| compound | symmetry | case | theory | aluminum-27 nuclear quadrupole coupling eQV_zz/h [MHz] | spin-up minus spin-down electron count in the atom's Voronoi cell [electrons] |
|---|---|---|---|---|---|
| wurtzite AlN | P63mc | Mg on Al's site next to Mg on Al's site, charge 0, spin 1, about Cs symmetry, nucleus: Al with 4 N at 1.89 to 1.90 Å, 5.76 Å from the atom with the most spin | DD-PBE0 on HSE06 geometries | 1.15 | -0.004 |